Calculated properties

formula, space group, theory, result
Na₅OI₂Br, "Immm, no. 71", r2SCAN with spin–orbit coupling, hole-band spin splitting 0.00 meV; valence-band spin-splitting coefficient α 0.00 eV Å; conduction-band spin splitting 0.00 meV; spin-splitting parameter α of the conduction band 0.00 eV Å
C15H12BrFN2O4, P1, r2SCAN+rVV10, bulk modulus K 13 GPa
Hg₂NiPoO₆, "R3̄, no. 148", r2SCAN+U, 5d-projected local density of states at the Fermi level per eV per mercury atom 0.007; 3d-projected local density of states at the Fermi level per eV per nickel atom 0.023; 6p-projected local density of states at the Fermi level per eV per polonium atom 0.00; 2p-projected local density of states at the Fermi level per eV per oxygen atom 0.026
Pa₆NCl₁₅, "Im3̄m, no. 229", r2SCAN+rVV10, me* 4.90 m0